DFT results

Q: What does r2SCAN with HSE06's shift give for a-Ge5As45Sb20Te30 (remark: a learned potential made the glass)?
A: The refractive index at 1550 nm is 4.718.

Q: What does r2SCAN with HSE06's shift give for a-Si22Te50S28 (remark: a learned potential made the glass)?
A: The refractive index at 1550 nm is 2.951.